DFT results

DFT-PBE predicts that LiNb2O5 (space group Cmmm) (+2.25% uniaxial strain along [010], other dimensions held) has a density of states within about 0.2 eV of the Fermi level of 0.233 states/eV per atom.
DFT (r2SCAN) gives cubic Pb₂TiMoO₆ (space group Fm-3m) a density of states within about 0.2 eV of the Fermi level of 0.288 states/eV per atom and a spin polarisation near the Fermi level of 76.87 %.
DFT (r2SCAN) predicts that AsGaInN (space group P3m1, trigonal) (+0.5% biaxial strain in the (11-20) plane) has a density of states within about 0.2 eV of the Fermi level of 0.083 states/eV per atom, an energy relative to the unstrained cell of 0.509 meV/atom and a mean in-plane stress, positive in tension of 0.906 GPa.
DFT (r2SCAN) gives intermetallic Ru$_{3}$Cu (space group Pmm2, orthorhombic) a density of states within about 0.2 eV of the Fermi level of 1.119 states/eV per atom and a mean Fermi velocity of 3.029 10⁵ m/s.
DFT (LDA) gives the hafnium zirconium titanium nitride HfZr$_{2}$Ti$_{2}$N$_{5}$ (space group R$\bar{3}$m, rhombohedral) (-2.4% biaxial strain in the (0001) plane, other dimensions held) a density of states within about 0.2 eV of the Fermi level of 0.358 states/eV per atom.
DFT-PBE gives IrRhCo8 (space group P3m1) (-0.75% biaxial strain in the (0001) plane) a density of states within about 0.2 eV of the Fermi level of 1.062 states/eV per atom, a spin polarisation near the Fermi level of -34.18 %, a largest spin moment on one atom of 1.781 μB, an energy relative to the unstrained cell of 2.232 meV/atom and a mean in-plane stress, positive in tension of -3.834 GPa.
DFT (r2SCAN) predicts that the yttrium indium nitride YInN$_{2}$ (space group P4/mmm, tetragonal) has a density of states within about 0.2 eV of the Fermi level of 0.041 states/eV per atom.
DFT-PBE predicts that delta2-molybdenum mononitride has a density of states within about 0.2 eV of the Fermi level of 0.474 states/eV per atom and a mean Fermi velocity of 6.973 10⁵ m/s.